formula; case; functional; remark; result
otherwise H-passivated Si(001)-2×1 surface with non-rebonded SB steps; "reaction SiH3* + H* → SiH2* + H2(g) (elimination from an adsorbed fragment; the group's H leaves with the other site's H) at two neighbouring atoms of a step's edge (Si-SiH3 and Si-H), 4.73 nm² simulation cell"; r2SCAN+rVV10; -; ΔZPE‡ -0.09 eV
OH-terminated amorphous SiO2 (4.1 OH nm⁻²); reaction O-H* + SiH3(NiPr2) → O-SiH2(NiPr2)* + H2 (first ligand exchange), computational cell spanning 1.45 nm^2; r2SCAN+rVV10; one patch of a glass that a learned potential made; "vibrational zero-point contribution to the energy barrier from the adsorbed state -0.08 eV; zero-point vibrational energy (ZPVE) correction to the transition state energy with respect to the isolated reactants -0.06 eV; ZPE correction to E_ads (before reaction) 0.02 eV; zero-point contribution to the reaction energy, with reactants and products each at infinite separation -0.18 eV"